Calculated properties

formula & space group & system & method & WF [eV] \\
\hline
V4La11O26 (1 1 -2) & P-1, #2 & outermost layer O (out of 6 O), subsurface 5 O (out of 6 O) and 2 O & DFT (r2SCAN) & 3.50 \\
ZrTa3C4 & I4/mmm & (001) surface, ending in Ta2C2 over ZrTaC2 & DFT (r2SCAN) & 3.60 \\
Zn3Hf3N (1 1 1) & Fd-3m, #227 & outermost layer N (out of Zn3N), subsurface Zn & DFT (r2SCAN) & 4.04 \\
CaAg4 & I4/m & (110) surface, ending in Ag over Ag and Ca & DFT (r2SCAN) & 4.17 \\